Calculated properties

Q: What does DFT (LDA) give for the (001) tetragonal Pd4ScAs2 surface (#136) (thickness t = 10.0 Å)?
A: The density of states within about 0.2 eV of the Fermi level is 0.558 states/eV per atom.

Q: What does optB88-vdW give for the neutral point defect Va_Mg in hexagonal Hf2MgC (#194) (32-atom supercell)?
A: The density of states within about 0.4 eV of the Fermi level is 0.659 states/eV per atom.

Task: estimate the PET-MAD-S 1.6 (machine-learned potential) result for the neutral point defect Ar_i in cubic HgSr2Ge (#225) (32-atom supercell, elemental reference states) (remark: doubtful).
Answer: defect formation energy 3.52 eV

Task: estimate the DFT-r2SCAN result for the point defect Li_Ag in cubic SnAg3 (#221) (1 out of 24).
Answer: substitution energy -0.79 eV

Q: What does DFT-PBEsol give for monoclinic RuFe2CrTa2 (#12)?
A: The energy of formation is -0.19 eV/atom.

Task: estimate the HSE12 result for the (010) orthorhombic W3NbTa2 surface (#65) (thickness t = 20.4 Å) (remark: doubtful: it includes the strain energy of another functional's geometry).
Answer: surface energy 3.21 J/m2

Q: What does DFT (LDA) give for tetragonal WTi2Si2 (#127) (remark: doubtful: it includes the strain energy of another functional's geometry)?
A: The energy of formation is -0.73 eV/atom.

Task: estimate the sX-LDA result for Mg2Cd3S3Te2 (R3m).
Answer: computed band gap 0.59 eV